Simulation summary

formula & space group & functional & computed bandgap energy [eV] \\
\hline
SrRaI$_{4}$ & P2$_{1}$, No. 4 & HSEsol & 4.68 \\
NiCuLa$_{2}$O$_{5}$ & C2/c, No. 15 & r²SCAN & 0.95 \\